DFT results

At the PET-OMat-S (machine-learned potential) level, Mo6C2AsP in Amm2 shows an enthalpy of formation of -0.19 eV atom⁻¹.